Computed values

According to transition-state theory on HSE06-D3(BJ)//r2SCAN+rVV10 (no better than guessing on published processes), the initial uptake of SnCl4 with no inhibitor on Si(110), with one H on each top Si atom versus amorphous SiO2 with 4.1 OH per nm² (precursor gas at 10 Pa) (remark: r2SCAN+rVV10 missed its lab check on sticking probabilities; first steps on ideal surfaces, not a film's selectivity; one patch of a glass that a learned potential made; the limits are for a further step that takes 1 s or no time; the slab has a lower form; this approach missed its lab check on selectivity; uptake on SiO2 may be too low) has a lower limit of log10 of the uptake rate on H-terminated Si(110) over that on SiO2 (250 °C) of -12.9, a lower limit of log10 of the uptake rate on H-terminated Si(110) over that on SiO2 (400 °C) of -9.9, a lower limit of log10 of the uptake rate on H-terminated Si(110) over that on SiO2 (550 °C) of -8.0, a upper limit of log10 of the uptake rate on H-terminated Si(110) over that on SiO2 (250 °C) of -8.6, a upper limit of log10 of the uptake rate on H-terminated Si(110) over that on SiO2 (400 °C) of -6.6 and a upper limit of log10 of the uptake rate on H-terminated Si(110) over that on SiO2 (550 °C) of -5.3.